DFT results

Formula, Symmetry, System, Theory, Remark, Result
Si adatom on the stepped Ru(10-15) surface, -, "1.0 Si atoms/nm², most stable site", rev-vdW-DF2, -, largest atomic displacement in the host lattice 0.10 angstrom; host deformation energy 0.20 eV
N vacancy close to the GaN(0001)/HfO2 interface, -, "1.5 Å into the GaN from interface 1, the Ga face, (0001), of GaN against HfO2", HISS, one site in one model; a metastable level in HSE06; the defect moves or rebonds away from this site; includes a wider rearrangement of the stack; the same calculation in HSE06 missed its lab check, Fermi level position above the GaN VBM where the stable charge state changes between +3 and +2 2.11 eV; Fermi level position above the GaN VBM where the stable charge state changes between +2 and +1 1.84 eV
rutile SnO2, "P42/mnm, tetragonal", "Ca_{Sn} center, charge 0, spin 1, about C2v symmetry, nucleus: Sn with 6 O at 2.04 to 2.07 Å, 4.73 Å from the atom with the most spin, mean of 4 alike", r²SCAN on HSE06 geometries, the isotropic part lacks core polarization, Fermi contact term of the ¹¹⁹Sn hyperfine interaction 14.7 MHz; anisotropic ¹¹⁹Sn hyperfine coupling constant b (A∥ = a + 2b) -0.35 MHz
aqueous-phase scission of the scandium–oxygen bond in Sc(OH)2(H2O)-OSc(OH)2(H2O) (a molecular model for Sc2O3) by the OH⁻ ion, -, "3 further explicit waters, etchant at 1 mol/L, hydrolysis", B3LYP-D4/C-PCM, "this method missed its lab check; a lower path may exist; the metal has fewer neighbors than in many solids, so may react far more easily than its film; the metal may hold too few waters; ωB97M-V's barriers on metals are below measured ones; forms with a further bridge, which can be much lower, were left out", free energy rise between the two structures that determine the ωB97M-V barrier (25 °C) 45.0 kJ mol⁻¹
clean TiN(100), -, "N atom (bonded to 2 C and Sn, and to Ti of the surface) of intact adsorbed Sn(NMe2)4, coverage 0.86 per nm²", RPBE ΔSCF on r²SCAN+rVV10 geometries, "its lab check passed, but had no case like this; at best metastable, as a reacted form is lower", "N 1s binding energy (referenced to the Fermi level, calibrated to one measured line) 399.61 eV; ΔBE(N 1s) vs. the substrate peak 2.39 eV"
"aqueous OH⁻ attack on the Si-H bond of Si(SiH3)2(OH)-H, a cluster model of silicon, in the presence of N(CH3)4⁺", -, "3 further explicit waters, etchant at 1 mol/L, its parts already together, an alternative to the lowest path found, associative path", PBE0-D3(BJ)/SMD//B3LYP-D4, this method missed its lab check, largest free energy barrier at 25 °C measured from the reactants or any preceding minimum 60.8 kJ mol⁻¹
Ir interstitial in a-TiO2, -, "charge +3, mean over cells", r2SCAN, a learned potential made the glass, "Ir Bader charge, initial configuration of migration 1.54 e; N↑ − N↓ in the initial state of migration 0.0 Bohr magnetons; closest-atom distance from Ir at the starting site for migration 1.99 angstrom; initial-state strain energy of the glass matrix for migration 3.87 eV"
amorphous indium gallium oxide with an atomic In:Ga ratio of 1:1, -, "Ga atom (bonded to 4 O at 1.85 to 1.90 Å) (the higher in coupling of 2 such), defect-free, quenched sample 7", HSE06 on r²SCAN geometries, such values missed their lab check; a learned potential made the glass, ⁷¹Ga NMR quadrupolar coupling parameter C_Q 16.0 MHz
(0001) face of SiC (4H polytype) in which every outermost silicon atom carries one hydrogen atom, -, "Cl atom (in ClF, which has no bond to the surface; bonded to F) of reacted ClF3 (split into ClF (with no bond to the surface) and 2 × F (on Si)), coverage 1.02 per nm²", HSE06 ΔSCF on r²SCAN+rVV10 geometries, "not checked against measurements; other products may be lower; less sure, as electrons probably drifted into a level that the hole pulls down; a charge-transfer final state, so the main line may lie higher", Cl 2p3/2 binding energy shift relative to Cl bonded to 3 F in gas-phase ClF3 -7.86 eV
Zr, "P63/mmc, hexagonal", "B bound to a monovacancy, B next to 6 Zr", r2SCAN, "rough, from a coarse k-mesh", trace of the relaxation volume tensor 3.3 Å3
t-phase Hf0.25Zr0.75O2 (space group P42/nmc) with 6.25 cation% Ti, -, "stress-free, one quasi-random Zr23Hf7Ti2O64 cell", HSE06, not checked against measurements, theoretical band-gap energy (counting any defect levels) 5.24 eV
reaction SiH4* + F* → SiH3* + HF* on Si-terminated MnP-type RhSi(011) (axes b < a < c) precovered with 10.1 F per nm², -, 1.58 nm² cell, rev-vdW-DF2, "this method missed its lab check on clean surfaces' barriers; the layer has a lower arrangement that the search missed; the barrier may be too high, as the path starts above the reactants' lowest state; the surface itself rearranges; the layer rearranges into a lower form than its reference; may include a further rebuilding of the surface; it binds differently on the clean surface; the clean surface's value is doubtful", "transition-state destabilisation relative to the clean surface, both energies referenced to the gas (positive = less stable) 1.84 eV"